When a Hf$_{Al}$-Y$_{Al}$ pair in alpha-Al$_{2}$O$_{3}$ (charge 0, spin 1/2, about C3 symmetry, nucleus: Al with 6 O at 1.82 to 1.99 Å, 2.9 Å from the atom with the most spin, mean of 3 alike) is calculated with DD-PBE0 on HSE06 geometries (remark: the isotropic part lacks core polarization), the isotropic ²⁷Al hyperfine coupling a is 6.04 MHz and the axial ²⁷Al hyperfine coupling b (A∥ = a + 2b) is 0.45 MHz.